First-principles data

MgSiP2 (space group Pna21), (010) surface, 4.0 Å film by GGA-PBEsol → EA 4.30 eV